Simulation summary

r²SCAN run on GaSb in F-43m, Si on Sb's site at the Ga core of the 90° Shockley partial, Burgers vector 1/6⟨112⟩, line along ⟨110⟩, glide plane (111), core structure: glide set, with the double-period reconstruction, one defect per 17.3 Å of line finished: Si nearest-neighbour distance at the dislocation core (q = -1) = 2.38 Å, Löwdin Q(Si), core site, charge state -1 = -0.02 e, distance from the dislocation core center to the most stable site, q = -1 = 4.6 Å, excess Voronoi volume of its most stable site in the clean dislocation core, for charge state -1 = -3.3 %